First-principles data

According to DFT-r2SCAN, Co4CrHf (F-43m, #216) has a n(Hf 5d) per atom summed over filled states of 3.3, an E_F-referenced center of mass of the occupied Hf 5d partial DOS of -2.67 eV, a n(Cr 3d) per atom summed over filled states of 5.1, an E_F-referenced center of mass of the occupied Cr 3d partial DOS of -1.60 eV, a n(Co 3d) per atom summed over filled states of 7.7 and an E_F-referenced center of mass of the occupied Co 3d partial DOS of -2.74 eV. At the r2SCAN+rVV10 level, KP2S6Sc (Fdd2, #43) shows an E_f of -1.04 eV atom⁻¹.